cubic In8Ag3Au [Pm-3m] / SevenNet-0 (machine-learned potential) / longitudinal wave velocity of the polycrystalline aggregate: 2.593 km/s / v_t (polycrystal): 0.966 km/s / Debye characteristic temperature from elastic data: 111.1 K
orthorhombic FeTiTa [Imma] / GGA-PBEsol / longitudinal wave velocity of the polycrystalline aggregate: 5.303 km/s / v_t (polycrystal): 2.716 km/s / Debye characteristic temperature from elastic data: 372.6 K
ZrTi3Ta2Ge4 [Amm2] / GGA-PBEsol / longitudinal wave velocity of the polycrystalline aggregate: 5.696 km/s / v_t (polycrystal): 3.295 km/s / Debye characteristic temperature from elastic data: 429.6 K
orthorhombic AlFe2Zr [Immm] / GGA-PBEsol / longitudinal wave velocity of the polycrystalline aggregate: 6.554 km/s / v_t (polycrystal): 3.676 km/s / Debye characteristic temperature from elastic data: 513.4 K
L12 Pd3Yb / PET-OMat-S (machine-learned potential) / longitudinal wave velocity of the polycrystalline aggregate: 4.171 km/s / v_t (polycrystal): 2.192 km/s / Debye characteristic temperature from elastic data: 283.3 K
ZnGaBi [F-43m] / r²SCAN / longitudinal wave velocity of the polycrystalline aggregate: 3.199 km/s / v_t (polycrystal): 1.673 km/s / Debye characteristic temperature from elastic data: 192.9 K
monoclinic FeMn3B4 [Pm] / r²SCAN / longitudinal wave velocity of the polycrystalline aggregate: 8.616 km/s / v_t (polycrystal): 5.359 km/s / Debye characteristic temperature from elastic data: 869.7 K
trigonal Ir2Fe [P-3m1] / GGA-PBEsol / longitudinal wave velocity of the polycrystalline aggregate: 5.508 km/s / v_t (polycrystal): 3.226 km/s / Debye characteristic temperature from elastic data: 450.6 K